lithium zinc antimonide [P6₃mc], +2.4% strain along [010], no Poisson relaxation by DFT (LDA) => energy relative to the unstrained cell 3.154 meV/atom, uniaxial stress, positive in tension 2.397 GPa
MgBiSbSe4 [C2/m], +1% uniaxial strain along [100] by MACE-MPA-0+D3(BJ) (machine-learned potential) => energy relative to the unstrained cell 0.353 meV/atom, uniaxial stress, positive in tension 0.431 GPa
Ni [Fm-3m], +0.8% biaxial strain in the (111) plane by CHGNet 0.3.0 (machine-learned potential) => energy relative to the unstrained cell 1.584 meV/atom, mean in-plane stress, positive in tension 2.763 GPa
Cd₃Pb₃S₂Se₄ [P4mm], +0.8% (110) biaxial strain by PET-OMat-S (machine-learned potential) => energy relative to the unstrained cell 1.118 meV/atom, mean in-plane stress, positive in tension 0.836 GPa
Pb₃Se₂Te [C2/c], -1.6% (100) biaxial strain by GFN1-xTB (tight binding) => energy relative to the unstrained cell 3.693 meV/atom, mean in-plane stress, positive in tension -1.354 GPa
ordered Sn₀.₁₂₅Si₀.₃₇₅Ge₀.₅ [Cm], +1.6% (001) biaxial strain by GFN1-xTB (tight binding) => energy relative to the unstrained cell 5.125 meV/atom, mean in-plane stress, positive in tension 2.094 GPa
ordered AlP₀.₇₅As₀.₂₅ [Amm2], +2.4% axial strain in the [010] direction by PET-OMAD-S+D3(BJ) (machine-learned potential) => energy relative to the unstrained cell 3.740 meV/atom, uniaxial stress, positive in tension 2.483 GPa
smithsonite (ZnCO3) [R-3c], +1.5% uniaxial strain along [1-100], other dimensions held by PET-MAD-S 1.6 (machine-learned potential) => energy relative to the unstrained cell 1.566 meV/atom, uniaxial stress, positive in tension 3.526 GPa
ZnMg₂O₃ [Immm], (010) biaxial strain, ε_∥ = -2.4%, ε_⊥ = 0 by rigid-ion Morse (force field) => energy relative to the unstrained cell 15.60 meV/atom, mean in-plane stress, positive in tension -12.03 GPa
As₄S₄TeSe [Imm2], +1.5% axial strain in the [100] direction by DFT (LDA) (remark: doubtful: it relaxed to a cell whose proportions differ from the given one's by over 8%) => energy relative to the unstrained cell 1.561 meV/atom, uniaxial stress, positive in tension 1.387 GPa
Pd₄DyLi [F-43m], -0.75% (001) biaxial strain by PET-OMat-S (machine-learned potential) => energy relative to the unstrained cell 0.712 meV/atom, mean in-plane stress, positive in tension -0.890 GPa
BiCuSeO [P4/nmm], -1% biaxial strain in the (110) plane by PET-OMat-S (machine-learned potential) => energy relative to the unstrained cell 1.329 meV/atom, mean in-plane stress, positive in tension -1.228 GPa
HfCaAs₂ [R-3m], -1% (0001) biaxial strain by MACE-MPA-0 (machine-learned potential) => energy relative to the unstrained cell 1.947 meV/atom, mean in-plane stress, positive in tension -1.380 GPa
Fe2PtPdNi8 [Pm], -1.5% uniaxial strain along [001] by SevenNet-l3i5 (machine-learned potential) => energy relative to the unstrained cell 1.120 meV/atom, uniaxial stress, positive in tension -2.036 GPa
potassium lutetium sulfide [R-3m], -3% (10-10) biaxial strain by PBEsol+D3(BJ) => energy relative to the unstrained cell 15.46 meV/atom, mean in-plane stress, positive in tension -3.783 GPa
Nb₂PdS₃Se₃, freestanding sheet, ε_biax = +4.8% in plane by PET-OMat-S (machine-learned potential) => energy relative to the unstrained cell 43.46 meV/atom, mean in-plane stress, positive in tension 3.894 N/m